formula, case, method, remark, normal stress (at 27% strain) [GPa], normal stress (at 27.75% strain) [GPa]
O_i at the Σ5 (210)[001] STGB in fcc Cu, "0.14 nm² of GB area per O atom, stretched perpendicular to the GB plane at 0 K, in-plane lattice parameters fixed, bicrystal of 30 sites, 3.6 Å minimum width, GBs 12 Å apart, strain measured from the undoped bicrystal length, tension taken as positive", RPBE, "a rearranged structure's, as it has already given way in part", 10.3, 10.6